aluminum nitride–Al0.75Ga0.25N heterointerface, (0001) orientation, at the in-plane lattice constant of Al0.8125Ga0.1875N; HSE06 + SOC; conduction band offset E_c(Al0.75Ga0.25N) − E_c(AlN) -0.450 eV; calculated energy gap of AlN 5.531 eV; calculated energy gap of Al0.75Ga0.25N 4.951 eV